{"formula": "pristine iridium (111) substrate", "case": "Ir atom (bonded to 6 C, and to 3 Ir of the surface) of intact adsorbed (1,3-cyclohexadiene)(methylcyclopentadienyl)iridium, coverage 0.98 per nm²", "xc": "RPBE ΔSCF on r2SCAN+rVV10 geometries", "remark": "not checked against measurements; partly dissociated, with a bond stretched by over 18%; less sure for a transition metal in a compound", "core-level Ir 4f7/2 binding-energy shift (relative to Ir bonded to 9 C in gaseous Ir(MeCp)(chd), after adding the adsorbate-free surface's work function) [eV]": 0.03}
{"formula": "(0001) face of beta-Si3N4 bearing 6.0 NH2 and 6.0 NH species per square nanometre", "case": "Ir atom (in C10H14IrO4; bonded to 4 O, and to 2 N of the surface) of the adsorbed product of the step N-H* + Ir(acac)3 → N-Ir(acac)2* + Hacac, coverage 0.67 per nm²", "xc": "PBEsol ΔSCF on r2SCAN+rVV10 geometries", "remark": "not checked against measurements; the product may have lower forms; less sure for a transition metal in a compound", "core-level Ir 4f7/2 binding-energy shift (relative to Ir bonded to 6 O in gaseous Ir(acac)3) [eV]": -1.09}